Formula; Space group; System; Theory; Remark; Result
tetragonal HfNi2Si2; I4/mmm; Mn substituting for Ni, 1/10 substitution; PET-OMat-S (machine-learned potential); -; substitution energy 0.77 eV
(10-10) trigonal Pb6STe5 surface; P-3m1; 11.7-Å-thick slab; HSE06; -; electron affinity 4.02 eV
cubic CsTe2O6; Fd-3m; neutral N at an interstitial site, 36-atom simulation cell; PBEsol; -; DOS near EF (about ±0.4 eV) 0.089 states/eV per atom
(010) triclinic CsInBr3 surface; P-1; 22.5-Å-thick slab; TPSS; -; ionisation energy 5.87 eV
(010) orthorhombic Ag2GeSSe2 surface; Cmc21; 10.7-Å-thick slab; r2SCAN+rVV10; -; surface energy γ 0.35 J/m²
(11-20) rhombohedral BaSrNCl surface; R3m; 3.9-Å-thick slab; HSE06; -; "mean nearest-neighbor separation 2.558 Å; film thickness (nucleus to nucleus) 2.175 Å; shortest nearest-neighbor distance 2.368 Å"
anosovite-type Ta3N5; -; Ru substituting for Ta (site 2 of 2), 1/18 substitution; vdW-DF2; doubtful: it includes the strain energy of another functional's geometry; substitution energy 5.84 eV
Li2Nb2Se3S; P3m1; (11-20) surface, 5.2 Å film; HISS; -; calculated E_gap 0.87 eV